First-principles data

| compound | symmetry | case | method | remark | result |
|---|---|---|---|---|---|
| α-cristobalite SiO₂(101) slab bearing 4.9 single silanols (≡Si-OH) per square nanometer of surface | - | gain peak (mostly the O-H stretch of OH bonded to Hf and Si) in the infrared difference spectrum (after less before, reacting groups only, field normal to the surface, 20 cm-1 line width) of the step O-Hf(OMe)3* + H2O → O-Hf(OH)(OMe)2* + MeOH (earlier: Hf(OMe)4 monomer binds at O-H and loses OMe as MeOH), slab model with a cell area of 1.6 nm² | r²SCAN+rVV10 | such values missed their lab check in r2SCAN+rVV10; the product may have lower forms | vibrational frequency in the harmonic approximation 3699 cm-1 |
| a-Si₃N₄ with NH₂ and NH surface densities of 4.3 and 4.3 nm⁻² | - | band of the antisymmetric N-H stretch of weakly hydrogen-bonded NH2 bonded to Hf and Si (one mode per cell) at the reacting site after the step N-H* + HfCl4 → N-HfCl3* + HCl, slab model with a cell area of 1.2 nm² | r²SCAN+rVV10 | such values missed their lab check in r2SCAN+rVV10; one small patch, and a learned potential made the glass; the product may have lower forms | vibrational frequency in the harmonic approximation 3531 cm-1; harmonic frequency with H replaced by D 2600 cm-1 |
| hydroxylated monoclinic HfO2(-111), with 2.3 terminal OH and 2.3 bridging OH per nm² | - | band of the Hf-O stretch of OH bonded to two Hf (mixed with the bend of OH bonded to two Hf; the higher in wavenumber of 2 such; one mode per cell) at the reacting site after the step O-H* + HfBr4 → O-HfBr3* + HBr, 1.3 nm² cell | PBEsol | such values missed their lab check in r2SCAN+rVV10; the product may have lower forms; less sure, as it couples to atoms that were held | vibrational frequency in the harmonic approximation 597 cm-1 |
| amorphous InGaZnO4 with 6.9 OH per nm² | - | loss peak (mostly the bend of OH bonded to Hf and In) in the infrared difference spectrum (after less before, reacting groups only, field normal to the surface, 20 cm-1 line width) of the step O-HfCl3* + H2O → O-HfCl2(OH)* + HCl (earlier: HfCl4 binds at O-H and loses Cl as HCl), 1.2 nm² cell | r²SCAN+rVV10 | such values missed their lab check in r2SCAN+rVV10; one small patch, and a learned potential made the glass; other bonds also changed, which the equation doesn't show; the product may have lower forms | vibrational frequency in the harmonic approximation 1218 cm-1 |
| monoclinic zirconia | P2₁/c | Ca-on-Zr substitution next to a Si-on-Zr substitution (Ca_Zr–Si_Zr), charge -2, C1 symmetry, local vibrational mode: the 3rd highest of 3 | HSE06 at r²SCAN's lattice | its lab check passed, but had no case like this; may lie within the host's longitudinal optical band | vibrational frequency in the harmonic approximation 829 cm-1 |
| 4H-SiC | P63mc | Be on Si's site next to P on Si's site, 4H polytype, charge 0, C1 symmetry, local vibrational mode: the 2nd highest of 3, mainly a stretch of C-Be, in a phonon gap | r2SCAN | its lab check passed, but had no case like this | vibrational frequency in the harmonic approximation 690 cm-1; harmonic frequency with ¹³C replacing one ¹²C atom 1.84 Å from the defect's Be 679 cm-1 |
| Mo(110) (clean) | - | band of the antisymmetric N-H stretch of NH2 bonded to Mo and N (one mode per cell) at the reacting site after the step N2H4 → NHNH2* + H* (N2H4 dissociates at a bond to H), slab model with a cell area of 1.1 nm² | r²SCAN+rVV10 | such values missed their lab check in r2SCAN+rVV10; the product may have lower forms | vibrational frequency in the harmonic approximation 3442 cm-1; Morse estimate of the anharmonic vibrational wave number 3270 cm-1; harmonic frequency with H replaced by D 2542 cm-1 |
| Ge(111), with one H on each top Ge atom | - | band of the rock of CH3 bonded to Si (mixed with the antisymmetric Si-C stretch of CH3 bonded to Si; the 2nd highest in wavenumber of 3 such; 2 modes per cell) at the reacting site after the step Ge-H* + SiMe3(NMe2) → Ge-SiMe3* + HNMe2, 1.2 nm² cell | PBEsol | the product may have lower forms | harmonic freq. (intensity-weighted avg.) 726 cm-1 |
| (2×1)-reconstructed Si(100) surface with each dimer capped by one NH₂ and one H and all NH₂ on the same side of the row | - | band of the twist of NH2 bonded to Hf and Si (one mode per cell) at the reacting site after the step N-H* + Hf(NEtMe)4 → N-Hf(NEtMe)3* + HNEtMe, slab model with a cell area of 1.2 nm² | PBEsol | the product may have lower forms | vibrational frequency in the harmonic approximation 905 cm-1 |
| HfZrO4 | Pc | C on O's site next to Ga on Hf's site, polar orthorhombic phase, Hf and Zr in alternate (001) planes, charge +3, at a 3-fold site of O, C1 symmetry, local vibrational mode: the highest of 4 | PBEsol at r²SCAN's lattice | its lab check passed, but had no case like this; the structure may be metastable in r2SCAN | vibrational frequency in the harmonic approximation 1099 cm-1 |